DFT results

Formula; Symmetry; System; Method; Remark; Result
C4H14F2N2O10P2U2; P-1; -; r2SCAN+rVV10; -; "rms displacement along one axis at 298 K (N) 0.151 Å; rms displacement along one axis at 298 K (H) 0.207 Å; rms displacement along one axis at 298 K (U) 0.109 Å; rms displacement along one axis at 298 K (C) 0.150 Å; rms displacement along one axis at 298 K (P) 0.117 Å; rms displacement along one axis at 298 K (O) 0.152 Å"
DyRh3Si2; P6/mmm; -; r2SCAN+SOC; The undoped crystal's own electrons and holes change the coefficient by 10 μV/K or more up to 10²¹ per cm³ at 300 K, up to 10²¹ at 600 K and up to 10²¹ at 900 K, and the second set's often at heavier doping and lower temperature too. Those values, of which some even have their sign reversed, hang on the overlap, and on giving electrons and holes the same relaxation time; "undoped Seebeck coefficient (300 K) -3 μV/K; undoped Seebeck coefficient (600 K) -5 μV/K; undoped Seebeck coefficient (900 K) -6 μV/K"
Ba2Ti6O11N2; Cm, no. 8; conduction-band electrons; HSE06+SOC; -; "highest power factor over relaxation time (300 K) 5.9 ×10¹⁰ W/(m K² s); highest power factor over relaxation time (600 K) 12 ×10¹⁰ W/(m K² s); highest power factor over relaxation time (900 K) 19 ×10¹⁰ W/(m K² s)"
Cs2KAs; P6_3/mmc, no. 194; -; r2SCAN+rVV10; -; "mean on site force constant (Cs) 24 N/m; mean on site force constant (K) 24 N/m; mean on site force constant (As) 34 N/m"
TlBiS2; R-3m; -; r2SCAN and r2SCAN+rVV10; -; highest polar longitudinal frequency 241 cm-1
silver tantalate (AgTaO3); R-3c, no. 167; conduction-band electrons; HSE06+SOC; -; "Seebeck coefficient at 300 K (doping 1e+18 per cm³) -588 μV/K; Seebeck coefficient at 300 K (doping 1e+19 per cm³) -392 μV/K; Seebeck coefficient at 300 K (doping 1e+20 per cm³) -207 μV/K; Seebeck coefficient at 300 K (doping 1e+21 per cm³) -68 μV/K"
GeSi; P-6m2; -; r²SCAN; -; "elastic constant (C11) 180 GPa; elastic constant (C12) 45.0 GPa; elastic constant (C13) 26.9 GPa; elastic constant (C33) 204 GPa; elastic constant (C44) 49.7 GPa"
BaCa3Se4; P4/mmm; -; r2SCAN+rVV10; -; "rms displacement along one axis at 298 K (Ba) 0.093 Å; rms displacement along one axis at 298 K (Ca) 0.108 Å; rms displacement along one axis at 298 K (Se) 0.104 Å"
Sr3Fe3SbSi2O14; P321; -; r2SCAN+U and HSE06; -; "largest longitudinal e 0.52 C/m²; largest longitudinal d 10.6 pC/N; largest shear d 21.5 pC/N; size of hydrostatic d 0.0 pC/N; largest longitudinal g 85.6 mV m/N; largest thickness coupling k2 1.8 %"
YbGa2; P63/mmc; -; r2SCAN+SOC; The undoped crystal's own electrons and holes change the coefficient by 10 μV/K or more up to 10²¹ per cm³ at 300 K, up to 10²¹ at 600 K and up to 10²¹ at 900 K, and the second set's often at heavier doping and lower temperature too. Those values, of which some even have their sign reversed, hang on the overlap, and on giving electrons and holes the same relaxation time. r2SCAN can close a real gap; "undoped Seebeck coefficient with scattering by density of states (300 K) -93 μV/K; undoped Seebeck coefficient with scattering by density of states (600 K) -91 μV/K; undoped Seebeck coefficient with scattering by density of states (900 K) -66 μV/K"
NaCl-type praseodymium nitride; -; conduction-band electrons; HSE; -; "Seebeck coefficient at 600 K (doping 1e+18 per cm³) -437 μV/K; Seebeck coefficient at 600 K (doping 1e+19 per cm³) -300 μV/K; Seebeck coefficient at 600 K (doping 1e+20 per cm³) -129 μV/K"
Cu4FeGe2S7; C2, no. 5; T/K = 300; r²SCAN; -; "lattice thermal conductivity 7.2 W/(m K); isotopically pure lattice thermal conductivity 7.2 W/(m K); lattice thermal conductivity in 100 nm grains 2.9 W/(m K); lattice thermal diffusivity 3.5 mm²/s; isochoric heat capacity 2.04 MJ/(m³ K); heat capacity weighted anharmonic linewidth percent of frequency 2.9"
K2Zn2Be2Si3O11; Imma, no. 74; T/K = 600; r²SCAN; -; "lattice thermal conductivity within one 100 nm grain (a) 1.9 W/(m K); lattice thermal conductivity within one 100 nm grain (b) 1.7 W/(m K); lattice thermal conductivity within one 100 nm grain (c) 1.2 W/(m K)"
CdInPSe; R3m, no. 160; -; r2SCAN+rVV10 and r2SCAN; -; "largest longitudinal e 0.17 C/m²; largest longitudinal d 2.5 pC/N; largest shear d 4.2 pC/N; size of hydrostatic d 0.1 pC/N; largest longitudinal g 24.7 mV m/N; largest thickness coupling k2 0.3 %"
chantalite (CaAl2SiO4(OH)4); -; -; r²SCAN; -; isochoric specific heat at 298 K 0.907 J/(g K)
GaSe; C2/m; at 600 K; r2SCAN+rVV10; -; "cubic forces at classical thermal displacements percent of harmonic 24; four phonon percent of heat carrying phonons scattering 13; tunnelling percent of conductivity 3"
Ba2PtO3; Immm, no. 71; conduction-band electrons; HSE06+SOC; -; "highest power factor over relaxation time (300 K) 32 ×10¹⁰ W/(m K² s); highest power factor over relaxation time (600 K) 75 ×10¹⁰ W/(m K² s); highest power factor over relaxation time (900 K) 110 ×10¹⁰ W/(m K² s)"
manganese(III) phosphate (MnPO4); Pnma, no. 62; P 2p3/2 photoelectron line; HSE; -; binding energy from the valence band top 130.28 eV
TiB; Pnma; -; r²SCAN; -; "rms displacement along one axis at 298 K (Ti) 0.051 Å; rms displacement along one axis at 298 K (B) 0.061 Å"
Ba3Mg2As4; C2/m, no. 12; T/K = 600; r2SCAN+rVV10; -; "cubic forces at classical thermal displacements percent of harmonic 28; four phonon percent of heat carrying phonons scattering 14; tunnelling percent of conductivity 10"
KAgSe; P4/nmm, no. 129; free holes; HSE06+SOC; -; "highest power factor over relaxation time (300 K) 8.7 ×10¹⁰ W/(m K² s); highest power factor over relaxation time (600 K) 25 ×10¹⁰ W/(m K² s); highest power factor over relaxation time (900 K) 41 ×10¹⁰ W/(m K² s)"
KMgP3O9; P-6c2, no. 188; free holes; r2SCAN+SOC; -; "Seebeck coefficient at 300 K (doping 1e+18 per cm³) 707 μV/K; Seebeck coefficient at 300 K (doping 1e+19 per cm³) 509 μV/K; Seebeck coefficient at 300 K (doping 1e+20 per cm³) 310 μV/K; Seebeck coefficient at 300 K (doping 1e+21 per cm³) 116 μV/K"
Rb2SrP2O7; C2/c, no. 15; free holes; HSE06+SOC; The holes are so heavy that they may hop rather than move in bands, which the calculation assumes; "Seebeck coefficient at 300 K (doping 1e+18 per cm³) 705 μV/K; Seebeck coefficient at 300 K (doping 1e+19 per cm³) 506 μV/K; Seebeck coefficient at 300 K (doping 1e+20 per cm³) 311 μV/K; Seebeck coefficient at 300 K (doping 1e+21 per cm³) 136 μV/K"
CuAlGeTe4; I-4, no. 82; -; HSE06+SOC; -; "undoped Seebeck coefficient (a, 300 K) 226 μV/K; undoped Seebeck coefficient (a, 600 K) 67 μV/K; undoped Seebeck coefficient (a, 900 K) 51 μV/K; undoped Seebeck coefficient (c, 300 K) -288 μV/K; undoped Seebeck coefficient (c, 600 K) -138 μV/K; undoped Seebeck coefficient (c, 900 K) -74 μV/K"
LiGe; I41/a; -; r2SCAN+SOC; The undoped crystal's own electrons and holes change the coefficient by 10 μV/K or more up to 10²⁰ per cm³ at 300 K, up to 10²⁰ at 600 K and up to 10²⁰ at 900 K, and the second set's often at heavier doping and lower temperature too. Those values, of which some even have their sign reversed, hang on the overlap, and on giving electrons and holes the same relaxation time. r2SCAN can close a real gap. HSE06 gives these bands no gap; "undoped Seebeck coefficient (300 K) -3 μV/K; undoped Seebeck coefficient (600 K) -3 μV/K; undoped Seebeck coefficient (900 K) 2 μV/K"
CuGa5Te8; C2, no. 5; -; r2SCAN+rVV10 and r2SCAN; signs depend on the cell's orientation; "piezoelectric strain coefficient (d34) 0.6 pC/N; piezoelectric strain coefficient (d36) 1.1 pC/N"
LaYO2Se; P2_1/m, no. 11; T/K = 300; r²SCAN; -; "median speed (heat carriers along the best direction) 1.9 km/s; median lifetime (heat carriers along the best direction) 8.0 ps"
PtTi3S8; R-3m, no. 166; conduction-band electrons; HSE06+SOC; -; highest power factor over relaxation time (with a coefficient of at least 100 microvolt per K, 300 K) 8.5 ×10¹⁰ W/(m K² s)
La3Ga3Al2SnO14; P321, no. 150; -; r²SCAN; -; "highest phonon frequency 840 cm-1; highest longitudinal phonon frequency at gamma 840 cm-1; mean phonon frequency 370 cm-1; Debye temperature of the mean phonon frequency 710 K; widest phonon gap 31 cm-1; zero point energy 68.9 meV/atom"
SrV6O11; Cmcm, no. 63; -; r2SCAN+U; "has imaginary modes; may be too low, without LO-TO splitting"; highest phonon frequency 766 cm-1
BaBiO2(NO3); Cm; -; r²SCAN; -; "calculated least direct gap 2.60 eV; calculated band gap with spin-orbit coupling 2.48 eV"
Mn3Ni2; P4/mmm, no. 123; -; r²SCAN; -; "nearest neighbours (Mn–Ni) 2.52 Å; nearest neighbours (Mn–Mn) 2.69 Å"